## (10-10)-oriented intermetallic Y₃NiSn₅ surface [P-62m], 6.6 Å film
SG4 results
density of states within about 0.2 eV of the Fermi energy: 0.529 states/eV per atom

## Ba₃SiO₅ [I4/mcm], substitutional Pt impurity at the Si site (PtSi), 1 in 4
AM05 results
net spin magnetic moment per cell: 2.003 Bohr magnetons
largest atomic spin magnetic moment: 0.757 Bohr magnetons

## hafnium tungsten titanium carbide (Hf₂WTiC₄) [R3m], (11-20) surface, 6.3 Å film
HSE12s results
calculated band gap: 0.00 eV

## niobium cobalt phosphide (NbCoP) [Pnma], (010) surface, 7.1 Å film
vdW-DF-cx results
density of states within about 0.2 eV of the Fermi energy: 0.965 states/eV per atom

## gallium aluminum nitride (Ga₅Al₂N₇) [Imm2], substitutional As impurity at the N site (AsN) (site 4 of 4), 2.86% As
HISS results
calculated width of the largest electronic gap close to EF: 3.707 eV
calculated ε(lowest unoccupied) − ε(highest occupied): 3.707 eV

## intermetallic ScTiPd₆ [P4/mmm], substitutional Co impurity at the Pd site (CoPd) (next to 8 Pd and 4 Ti), 1 in 24
BEEF-vdW results
remark: doubtful
density of states within about 0.4 eV of the Fermi energy: 0.456 states/eV per atom
net spin magnetic moment per cell: 2.033 Bohr magnetons

## barium zinc mercury oxide (Ba₄ZnHgO₆) [Cc]
DFT-PBEsol results
excess enthalpy over a mechanical mixture of C2/c Ba₂ZnO₃ and C2/c Ba₂HgO₃: 9.049 meV atom⁻¹

## Sn₆SiO₈ [I-4m2], substitutional Li impurity at the Sn site (LiSn), 1 in 12
DFT-r2SCAN results
remark: doubtful
net spin magnetic moment per cell: 0.470 Bohr magnetons
largest atomic spin magnetic moment: 0.031 Bohr magnetons

## vanadium niobium oxide (VNbO₄) [C2/c], substitutional Ni impurity at the vanadium site (Ni_V), 1 in 4
DFT-r2SCAN results
calculated width of the largest electronic gap close to EF: 0.397 eV
calculated ε(lowest unoccupied) − ε(highest occupied): 0.000 eV

## (110)-oriented intermetallic ZrNbMn₂ surface [Fm-3m], 4.4 Å film
DFT-r2SCAN results
workfunction: 3.93 eV

## BaCa4Te5 [C2/m]
DFT-PBEsol results
volume per atom: 33.2 Å3/atom

## beryllium silver chloride (BeAg₂Cl₄) [I-42m]
M06-SX results
remark: doubtful: it relaxed to a cell whose proportions differ from the given one's by over 8%
hole eff. mass (directional harmonic avg.): 1.305 m_0